With r2SCAN on HSE06 geometries, we obtain for a niobium-for-zirconium substitution paired with an oxygen vacancy in monoclinic ZrO2 (charge -2, spin 1/2, on the O site with 4 Zr at a mean 2.21 Å, about C1 symmetry, nucleus: Zr with 6 O at 2.02 to 2.35 Å, 3.13 Å from the atom with the most spin) (remark: not checked against measurements; the sign means little, as η is near 1) a ⁹¹Zr quadrupole coupling constant CQ of 22.3 MHz.